Calculated properties

PET-MAD-S 1.6 (machine-learned potential) gives La2GaAl2Sb (space group P-6m2, No. 187) a softest optical mode frequency at q = 0 (negative if unstable) of 48.42 1/cm. GFN1-xTB (tight binding) predicts that ordered In0.375Ga0.5Al0.125N (space group Pm, No. 6) has a softest optical mode frequency at q = 0 (negative if unstable) of 54.59 1/cm. GGA-PBEsol predicts that Ti10Mn8FeCo (space group I4/mmm) has a softest optical mode frequency at q = 0 (negative if unstable) of 57.94 1/cm. GGA-PBEsol predicts that MgYAu2 (space group Amm2, No. 38) has a softest optical mode frequency at q = 0 (negative if unstable) of 61.41 1/cm. rVV10 predicts that C32H26P2O4 (space group P-1, No. 2) has a softest optical mode frequency at q = 0 (negative if unstable) of 42.77 1/cm. GGA-PBEsol gives TiIrCu4 (space group F-43m) a softest optical mode frequency at q = 0 (negative if unstable) of 89.40 1/cm. MACE-MPA-0+D3(BJ) (machine-learned potential) gives In2TeSe (space group P-6m2) a softest optical mode frequency at q = 0 (negative if unstable) of 15.54 1/cm. GGA-PBEsol predicts that Ta3TiW2C3 (space group P3m1, No. 156) has a softest optical mode frequency at q = 0 (negative if unstable) of 31.26 1/cm. PET-OMat-S (machine-learned potential) predicts that Ni4CuIn5 (space group P3m1) has a softest optical mode frequency at q = 0 (negative if unstable) of 12.89 1/cm. HSE predicts that ordered Ba3Mg0.5Hg0.5 (space group I4/mmm, No. 139) has a softest optical mode frequency at q = 0 (negative if unstable) of 26.90 1/cm. r²SCAN gives BaLiBi (space group P6_3/mmc, No. 194) a softest optical mode frequency at q = 0 (negative if unstable) of 55.27 1/cm. SevenNet-l3i5 (machine-learned potential) predicts that Y6C2N (space group C2/m) has a softest optical mode frequency at q = 0 (negative if unstable) of 86.86 1/cm.